Computed values

## In2Ti2N(10-11) surface (R-3m, #166), 10.8 Å thick film
HISS results
remark: doubtful: it includes the strain energy of another functional's geometry
surface energy: 1.7 J/m²

## Au2GeSb (Pmmn), (100) surface, 12.5 Å film
PBEsol results
surface energy: 0.7 J/m²

## MoYN3(001) surface (C2/c, #15), 8.6 Å thick film
r2SCAN results
surface energy: 1.6 J/m²

## BiInO4(010) surface (Cmmm, #65), 10.6 Å thick film
HSE06 results
remark: doubtful: it includes the strain energy of another functional's geometry
surface energy: 0.6 J/m²

## Rh2CaGeP(100) surface (I4mm, #107), 4.0 Å thick film
PBEsol results
surface energy: 1.5 J/m²

## VTi2C3(100) surface (I4/mmm, #139), 4.5 Å thick film
MACE-MPA-0 (machine-learned potential) results
surface energy: 3.4 J/m²

## VNaF4(001) surface (P2_1/c, #14), 7.3 Å thick film
PBEsol results
surface energy: 0.5 J/m²

## Zn2Sc(11-20) surface (P6/mmm, #191), 4.3 Å thick film
HSE06 results
remark: doubtful: it includes the strain energy of another functional's geometry
surface energy: 1.4 J/m²

## MoW2Ta(110) surface (Fm-3m, #225), 4.5 Å thick film
HSE03+SOC results
remark: doubtful: it includes the strain energy of another functional's geometry
surface energy: 3.3 J/m²

## Bi2RhCa(100) surface (P4/nmm, #129), 9.0 Å thick film
r²SCAN+SOC results
remark: doubtful: it includes the strain energy of another functional's geometry
surface energy: 0.5 J/m²

## SnPb2STe2(11-20) surface (P-3m1, #164), 4.4 Å thick film
SevenNet-l3i5 (machine-learned potential) results
surface energy: 0.1 J/m²

## AlCu2Ba(10-10) surface (R-3m, #166), 6.2 Å thick film
r2SCAN results
surface energy: 1.1 J/m²

## CoCr2B2(101) surface (P4/mbm, #127), 6.5 Å thick film
r2SCAN results
surface energy: 3.4 J/m²

## CoPt3 (R-3m), (11-20) surface, 5.4 Å film
r2SCAN results
surface energy: 2.1 J/m²

## ordered Sc0.5Ga0.5N(10-10) surface (R-3m, #166), 3.6 Å thick film
r2SCAN results
surface energy: 1.9 J/m²

## Mg2GeSi2O8(001) surface (C2/m, #12), 7.6 Å thick film
MS1 results
remark: doubtful: it includes the strain energy of another functional's geometry
surface energy: 1.5 J/m²